DFT results

Si on the Hf sublattice at the 180° domain boundary on (010) in polar orthorhombic HfO2 (Pca2_1, No. 29), tetragonal pattern conserved, polar layers in registry, ε_biax = +1% perpendicular to the polar axis, q = 0, defect at (0, 0, 0) in fractional coordinates of the non-polar parent cell, 53 Å² of wall per defect
functional: r2SCAN on r2SCAN+rVV10 geometries
remark: not checked against measurements; the wall slides freely from some places; the wall is held partway through a step, so it depends on the defects' spacing
binding energy to the wall (positive if they attract): 0.880 eV